First-principles data

- orthorhombic MgIrAl<sub>2</sub> (space group Cmcm), Ir-193 Moessbauer spectrometry: DFT-r2SCAN Mössbauer quadrupole splitting of iridium -0.60 mm/s, main component V<sub>zz</sub> of the EFG tensor at Ir -3.49 ×10²¹ V/m², asymmetry parameter of the electric field gradient at Ir 0.83
- orthorhombic Rb<sub>2</sub>PbO<sub>3</sub> (space group Pnma), Pb-site Sb, in the growth that favours it most: r²SCAN with HSE06 band edges (remark: further charges may be stable) formation energy (E<sub>F</sub> = E<sub>g</sub>/2) -0.20 eV
- tetragonal Co<sub>4</sub>Pt (space group I4/m): DFT-r2SCAN main component V<sub>zz</sub> of the EFG tensor at Co 0.58 ×10²¹ V/m², asymmetry parameter of the electric field gradient at Co 0.01, size of the Co NMR quadrupolar coupling C<sub>Q</sub> 5.94 MHz, main component V<sub>zz</sub> of the EFG tensor at Pt 2.51 ×10²¹ V/m², asymmetry parameter of the electric field gradient at Pt 0.00
- RbTeF6 (space group R-3m): DFT-HSE06 theoretical E<sub>g</sub> (direct) 1.59 eV, theoretical SOC-corrected band gap 1.58 eV
- Pmmn RuB2(001) on R3c LiNbO3(11-20): r²SCAN+rVV10 interface dipole potential -1.63 eV
- amorphous Sr<sub>0.7</sub>Sc<sub>0.3</sub>O<sub>1.15</sub> in contact with GaN: r²SCAN with hybrid band edges (remark: a learned potential made the glass; this method failed a lab check: barrier for electrons) ΔE<sub>c</sub> (Sr<sub>0.7</sub>Sc<sub>0.3</sub>O<sub>1.15</sub> relative to GaN) 1.826 eV
- monoclinic Sc<sub>8</sub>Cu<sub>2</sub>Au (space group C2/m): DFT-r2SCAN size of the Au NMR quadrupolar coupling C<sub>Q</sub> 132 MHz, highest zero-field quadrupole resonance frequency of the Au nuclei 68.8 MHz
- monoclinic Cs<sub>8</sub>Br<sub>3</sub>Cl<sub>4</sub> (space group C2/m): r²SCAN+rVV10 shifted to the HSE06 gap long-wavelength index of refraction 1.85, ion-clamped dielectric constant 3.43, refractive index at 589 nm 1.36, long-wavelength birefringence 0.046, 589 nm birefringence 0.035, direct optical absorption onset E<sub>onset</sub> at 1 μm⁻¹ 0.80 eV
- LiGd2IrO6 (space group P21/c): DFT-r2SCAN main component V<sub>zz</sub> of the EFG tensor at Ir 22.7 ×10²¹ V/m², asymmetry parameter of the electric field gradient at Ir 0.33, size of the Ir NMR quadrupolar coupling C<sub>Q</sub> 448 MHz, highest zero-field quadrupole resonance frequency of the Ir nuclei 228 MHz
- orthorhombic CdSnSbP (space group I2<sub>1</sub>2<sub>1</sub>2<sub>1</sub>): r²SCAN+rVV10 Cd root mean square displacement (1D RMSD) at 298 K 0.137 angstrom, Sn root mean square displacement (1D RMSD) at 298 K 0.110 angstrom, Sb root mean square displacement (1D RMSD) at 298 K 0.114 angstrom, P root mean square displacement (1D RMSD) at 298 K 0.111 angstrom
- cubic CaYRu<sub>4</sub> (space group F-43m): DFT-r2SCAN Curie point T<sub>c</sub> 529 K
- orthorhombic Y<sub>2</sub>Ir<sub>2</sub>Ag (space group Immm), Ir-193 Moessbauer spectrometry: DFT-r2SCAN Mössbauer quadrupole splitting of iridium 3.58 mm/s, main component V<sub>zz</sub> of the EFG tensor at Ir 20.6 ×10²¹ V/m², asymmetry parameter of the electric field gradient at Ir 0.90
- hexagonal Dy<sub>3</sub>NiAlS<sub>7</sub> (space group P6<sub>3</sub>): DFT-r2SCAN Weiss temperature neglecting the 4f magnetic moments -116 K
- tetragonal Ti<sub>3</sub>Mn<sub>2</sub>Ir (space group P4/mmm): DFT-r2SCAN mean spins by Hirshfeld partitioning (Mn) 1.01 μB
- BaIr2AsP (space group I4mm): DFT-r2SCAN main component V<sub>zz</sub> of the EFG tensor at Ir -5.74 ×10²¹ V/m², asymmetry parameter of the electric field gradient at Ir 0.61
- monoclinic TbBiI<sub>6</sub> (space group C2): DFT-HSE06 (remark: 4f levels left out) theoretical SOC-corrected band gap 2.47 eV, theoretical minimum direct band gap with spin-orbit coupling 2.59 eV
- Sc2O2Se (space group P63/mmc): r²SCAN+SOC thermoelectric power of the undoped crystal at 600 K 119 uV/K
- cubic ordered Ga<sub>0.25</sub>Al<sub>0.75</sub>N (space group P-43m): DFT-r2SCAN largest electro-optic tensor element r<sub>ij</sub> 0.56 pm/V, largest EO figure of merit n³r 5.41 pm/V, maximum n³r/ε with ε along the applied field 0.64 pm/V
- hexagonal ordered Ba<sub>1.5</sub>Sr<sub>1.5</sub>SbN (space group P6<sub>3</sub>/mmc), Ba-site La, in the growth that favours it most: r²SCAN+rVV10 with HSE06 band edges (remark: further charges may be stable) formation energy (E<sub>F</sub> = E<sub>g</sub>/2) -0.16 eV
- interface between Fe<sub>5</sub>Si<sub>3</sub> and Si (111): DFT-r2SCAN energy per unit interface area 1.09 J/m^2
- 1L-SnSe/Co (0001): r²SCAN+rVV10 (remark: the sheet didn't stay whole) interface distance d 2.065 angstrom
- rhombohedral Rb<sub>5</sub>InPb<sub>8</sub> (space group R-3m): r²SCAN+SOC (remark: The undoped crystal's own electrons and holes change the coefficient by 10 μV/K or more up to 10¹⁹ per cm³ at 600 K and up to 10²⁰ at 900 K, and the second set's often at heavier doping and lower temperature too. Those values hang on the gap, and on giving electrons and holes the same relaxation time. r2SCAN usually makes a gap too narrow. HSE06 gives these bands a gap of 0.50 eV) S<sub>undoped</sub>(900 K) with DOS scattering -6 uV/K
- rhombohedral Sc<sub>2</sub>N (space group R-3m): DFT-r2SCAN density of states at the Fermi level 0.54 per eV per atom, band value of the electronic specific heat coefficient 3.81 mJ/(mol K²)
- rhombohedral Sc<sub>4</sub>PdPt<sub>2</sub> (space group R-3m): DFT-r2SCAN main component V<sub>zz</sub> of the EFG tensor at Pt 3.17 ×10²¹ V/m², asymmetry parameter of the electric field gradient at Pt 0.00
- monoclinic ordered BaSr<sub>1.5</sub>Ca<sub>0.5</sub>MgSi<sub>2</sub>O<sub>8</sub> (space group Pm), free holes: HSE06+SOC maximum S²σ/τ at 600 K 28 ×10¹⁰ W/(m K² s), maximum S²σ/τ at 900 K 32 ×10¹⁰ W/(m K² s)
- Ba5IrAu2 (space group C2/c): DFT-r2SCAN main component V<sub>zz</sub> of the EFG tensor at Ir 5.45 ×10²¹ V/m², asymmetry parameter of the electric field gradient at Ir 0.40, size of the Ir NMR quadrupolar coupling C<sub>Q</sub> 107 MHz, highest zero-field quadrupole resonance frequency of the Ir nuclei 55.2 MHz, main component V<sub>zz</sub> of the EFG tensor at Au -10.1 ×10²¹ V/m², asymmetry parameter of the electric field gradient at Au 0.68
- P21/c LaVO4(001) on R-3m Bi2Te3(0001): r²SCAN+rVV10 with HSE06 band edges ΔE<sub>v</sub> (LaVO<sub>4</sub> relative to Bi<sub>2</sub>Te<sub>3</sub>) -3.27 eV, ΔE<sub>c</sub> (LaVO<sub>4</sub> relative to Bi<sub>2</sub>Te<sub>3</sub>) 1.75 eV
- tetragonal AgCd<sub>2</sub>InS<sub>4</sub> (space group I-42m): GW (G0W0@r²SCAN) theoretical E<sub>g</sub> (direct) 2.04 eV, theoretical SOC-corrected band gap 2.03 eV, theoretical minimum direct band gap with spin-orbit coupling 2.03 eV
- tetragonal CuGaSnSe<sub>4</sub> (space group I-4): r²SCAN+rVV10 root-mean-square displacement of copper along the c axis at 298 K 0.132 angstrom, u<sub>rms</sub>,⊥c(Cu, 298 K) 0.130 angstrom, root-mean-square displacement of gallium along the c axis at 298 K 0.105 angstrom, u<sub>rms</sub>,⊥c(Ga, 298 K) 0.105 angstrom, root-mean-square displacement of tin along the c axis at 298 K 0.095 angstrom, u<sub>rms</sub>,⊥c(Sn, 298 K) 0.108 angstrom
- Na4CoPd3O8 (space group C2/m): r²SCAN+U shifted to the HSE06 gap linear absorption coefficient (direct transitions, 589 nm) 9.8 per μm
- orthorhombic Sr<sub>3</sub>In<sub>5</sub> (space group Cmcm), n-type conduction: r²SCAN+SOC (remark: The undoped crystal's own electrons and holes change the coefficient by 10 μV/K or more up to 10²¹ per cm³ at 300 K, up to 10²¹ at 600 K and up to 10²¹ at 900 K, and the second set's often at heavier doping and lower temperature too. Those values, of which some even have their sign reversed, hang on the overlap, and on giving electrons and holes the same relaxation time. r2SCAN can close a real gap. HSE06 gives these bands no gap) S (300 K, doping 1e+18 cm⁻³) 5 uV/K, S (300 K, doping 1e+19 cm⁻³) 5 uV/K, S (300 K, doping 1e+20 cm⁻³) 5 uV/K
- cubic AgCu<sub>3</sub>V<sub>4</sub>O<sub>12</sub> (space group Im-3): DFT-r2SCAN mean spins by Hirshfeld partitioning (V) 0.64 μB